According to r2SCAN+rVV10, FeIn2TeSe3 [P1] has a sizes of spin moments (with spin-orbit coupling, Fe) of 3.32 μB.
According to HSE, PtFeMg₂O₆ [R3] has a sizes of the largest moments within atomic spheres (Fe) of 3.93 μB and a sizes of the largest moments within atomic spheres (Pt) of 0.26 μB.
According to r²SCAN, GaMnV₂ [Immm] has an interband ε2 (3 eV) of 22 and an interband ε2 (5 eV) of 9.4.
At the r2SCAN+U level, PdFe₂O₅ [C2/c] shows a bulk modulus of 198 GPa.